Q: What does HSE06 give for Rb3ClIBr in Imm2 (remark: doubtful: it includes the strain energy of another functional's geometry)?
A: The Rb3ClBr2–Rb3ClI2 mixing energy (Immm endmembers as reference) is 4.959 meV/atom.